First-principles data

Experiment gives TiBr4 (Pa-3) a formation enthalpy of -620 kJ/mol. With DFT (LDA), we obtain for TiBr4 (space group C2/c) (remark: doubtful: it includes the strain energy of another functional's geometry) an enthalpy of formation of -1.5 eV/atom.

Calculations on a sheet of ZrTiTe4 (space group P2/m) (1 layer) with PET-OMat-S (machine-learned potential) (remark: doubtful: it includes the strain energy of another functional's geometry) yield an enthalpy of formation of -0.8 eV/atom.

Calculations on SnGeO4 (space group P2) with SevenNet-0 (machine-learned potential) yield an enthalpy of formation of -1.5 eV/atom.

Calculations on ScInO3 (space group R32) with DFT-PBE (remark: doubtful: it includes the strain energy of another functional's geometry) yield an enthalpy of formation of -2.5 eV/atom.

Calculations on a freestanding sheet of Bi2Sb4Te9 (space group C2/m) (1 layer) with PET-OMat-S+D3(BJ) (machine-learned potential) yield an enthalpy of formation of -0.1 eV/atom.

Calculations on Al7GaTe3Se3S2 (space group Pm) with r²SCAN+D3(BJ) yield an enthalpy of formation of -0.7 eV/atom.

When CsH2PO4 (P21/m) is measured, the formation enthalpy is -374 kcal/mol, or -2.027 eV/atom (298 K). Calculations on CsH2PO4 (space group P2_1/m) with DFT-PBEsol (remark: doubtful: it includes the strain energy of another functional's geometry) yield an enthalpy of formation of -1.9 eV/atom.

With DFT-PBE, we obtain for Na3YIn2S6 (space group C2/m) (remark: doubtful: it includes the strain energy of another functional's geometry) an enthalpy of formation of -1.2 eV/atom.

Calculations on Ti2CN (space group R-3m) with PET-OMAD-S (machine-learned potential) yield an enthalpy of formation of -1.5 eV/atom.

With PBEsol+D3, we obtain for Al4In2As5P (space group Cm) (remark: doubtful: it includes the strain energy of another functional's geometry) an enthalpy of formation of -0.4 eV/atom.

Measurements on AlPO4 (berlinite, P3121) find a formation enthalpy of -1733.4 kJ/mol (298.15 K). Calculations on low-cristobalite AlPO4 (space group C2221) with DFT-PBE (remark: doubtful: it includes the strain energy of another functional's geometry) yield an enthalpy of formation of -2.6 eV/atom.

With DFT-PBEsol, we obtain for Hf2GeSiO8 (space group I-4) an enthalpy of formation of -3.0 eV/atom.